First-principles data

We ran r2SCAN on Nb6Ni16Si7 [Fm-3m] and found that its volume is 12.0 Å³ per atom.

When ScNi6Ge4 [R-3m] is calculated with r2SCAN, the mean linear thermal expansion at 300 K in the full quasi-harmonic approximation by r2SCAN is 18.7 10⁻⁶/K, the share of the positive part of the expansion at 300 K that modes with a negative Grüneisen parameter cancel, by r2SCAN is 0.00 % and the thermal stress on silicon for each kelvin (from the expansion by r2SCAN) is 2.58 MPa/K.

When Ag5Cr2F12 [C2/m] is calculated with r2SCAN, the shear modulus is 12 GPa and the Young's modulus is 34 GPa.

We ran r²SCAN+rVV10 on RbAg3Te2 [C2/m] and found that its density is 6.55 g/cm³, its energy above competing phases is -19 meV/atom and its cohesive energy is 3.01 eV/atom.

When Ag2MgGeTe4 [I-4] (temperature: 600, carriers: electrons, doping: 19) is calculated with r2SCAN, the rate at which polar phonons scatter electrons in the pure crystal at 600 K is 46.7 per ps, the electrons' deformation potential is 3.0 eV and the electronic permittivity, as AMSET was given it is 9.9.

When a (012) slab of Sr5Rh14B10 [Fmmm] is calculated with r2SCAN, the surface energy is 1.68 J/m².

We ran rev-vdW-DF2 on ZrSb [Cmcm] and found that its magnetic moment is 0.00 μB per atom.

We ran r2SCAN on the (110) surface of Sr2GeS4 [Ama2] and found that its surface energy is 0.42 J/m².

When CaAl2O4 [P21/c] is calculated with r²SCANh, the electronic permittivity is 2.74, the lowest optical vibration at Γ is 76 cm⁻¹ and the highest vibration at Γ, with the longitudinal shift is 946 cm⁻¹.

When Ag3Sn2Ge3P6 [I-43m] is calculated with HSE06, the theoretical least direct gap is 0.53 eV.

We ran anisotropic Eliashberg theory in r²SCAN on La3N2S [P-3m1] and found that its superconducting temperature by anisotropic Eliashberg theory in r2SCAN, with any correction for spin-orbit coupling is 0.0 K.

We ran AMSET (on r²SCAN's bands) on BaMgTe2O7 [Ama2] and found that its mobility of electrons in the photodiode is 7.9 cm²/(V s) and its mobility of holes in the photodiode is 2.8 cm²/(V s).